Simulation summary

1. tetragonal YCu₄Al₂ [I4/mmm]: DFT (r2SCAN) volume 15 Å³/atom
2. SnTe2 [P63mc], +3% uniaxial strain along [0001]: r²SCAN+D3(BJ) mean transverse strain -0.594 %
3. monoclinic ordered Cd₀.₅Hg₀.₂₅Zn₀.₂₅Te [Cm], +1.5% shear strain between [001] and [010]: DFT (r2SCAN) computed band gap 0.7 eV
4. trigonal CoNiCu₉Al [P3m1]: DFT-PBEsol energy of formation 0.0 eV/atom